DFT results

Compound	Space group	System	Functional	Remark	Result
MgCd$_2$Se$_2$S	P2$_1$, no. 4	-	LDA	-	electron band mass 0.13 m_0
ordered Mg$_2$Ge$_{0.5}$Si$_{0.5}$O$_4$	Ima2, no. 46	silver substituting for magnesium (site 1 of 4), 1 out of 8	PBE	doubtful: the moment doesn't fit the electron count, so bands are partly filled on this k-mesh	calculated largest energy gap near the Fermi level 1.886 eV; calculated electronic gap between occupied and empty levels 0.000 eV
TiCuSb (11-20) surface	P6$_3$/mmc, no. 194	slab thickness = 9.0 Å	PBE	-	average nearest-neighbour interatomic distance 2.677 Å; height difference between the highest and lowest nuclei in the film 7.346 Å; minimum interatomic distance 2.528 Å
HfSiO$_4$ (010) surface	Cmmm, no. 65	slab thickness = 6.6 Å	SevenNet-0 (machine-learned potential)	-	specific surface energy 0.9 J m⁻²